Computed values

At the DFT (r2SCAN) level, rutile-type ZrO2(100) surface (7.4 Å thin film) (remark: doubtful: it includes the strain energy of another functional's geometry) shows a surface energy of 1.36 J/m². When ZrO2 (amorphous) is measured, the mean surface energy is 0.5 J/m² (surface in air, drop solution calorimetry).

According to DFT (PBE), Ag5CuSn2 (#25) has a unit cell dimension a of 4.790 Å, a lattice parameter b of 5.925 Å and a cell parameter along the c axis of 5.267 Å.

According to DFT (PBE), B2 RuAl(110) surface (#221) (12.5 Å thin film) has a workfunction of 4.70 eV.

According to HSE06@PBE, a (010) film of InI (about 12 Å thick, with Tl for the outermost In) has an ionisation energy of 4.39 eV.

At the DFT (r2SCAN) level, V3Sb2 (#166) shows a D(E) averaged from about 0.4 eV below to about 0.4 eV above EF of 0.707 states/eV per atom.

At the DFT (PBEsol) level, SnSi2CGe2(11-20) surface (#156) (7.6 Å thin film) (remark: doubtful) shows a workfunction of 4.62 eV.

At the LAK level, TaP(110) surface (#109) (5.9 Å thin film) (remark: doubtful: it includes the strain energy of another functional's geometry) shows a surface energy of 2.16 J/m².

According to r2SCAN+D3(BJ), a neutral Ge-on-C antisite in Si2CGe (Pmn21) (32-atom cell, from the pure elements) (remark: doubtful: it includes the strain energy of another functional's geometry) has a formation enthalpy of 0.24 eV.

At the r2SCAN+rVV10 level, a B_{i} (q = 0) center in MgAl2 (#65) (periodic cell with 36 atoms) shows a D(E) averaged from about 0.4 eV below to about 0.4 eV above EF of 0.362 states/eV per atom.

At the DFT (PBE) level, SrLaPd4As4 (#12) (remark: doubtful: it includes the strain energy of another functional's geometry) shows an E_form of -0.81 eV/atom.

According to DFT (PBE), a Te_{Br} center in a sheet of Y2C2IBr (1 in every 4 substituted) has a unit cell dimension a of 3.888 Å, a lattice parameter b of 7.179 Å, a vertical distance between the top and bottom atoms of 6.995 Å, a mean dopant–neighbour distance over the 3 closest atoms of 3.015 Å and a per-atom area change ΔA/A0 of 0.970 %.

According to DFT (PBEsol), Sn substituting for Mo in NbMoN2 (P-6m2) (1 in 9) has a D(E) averaged from about 0.4 eV below to about 0.4 eV above EF of 0.392 states/eV per atom.